Calculated properties

According to transition-state theory on r²SCAN+rVV10, a single Zn adatom on the Cu(110) surface (remark: this method missed its lab check on barriers) has a hopping rate per path in the easiest direction at 25 °C of 1.1e+08 s⁻¹, a hopping rate per path in the easiest direction at 100 °C of 7.9e+08 s⁻¹, a hopping rate per path in the easiest direction at 250 °C of 7.7e+09 s⁻¹ and a hopping rate per path in the easiest direction at 400 °C of 2.7e+10 s⁻¹.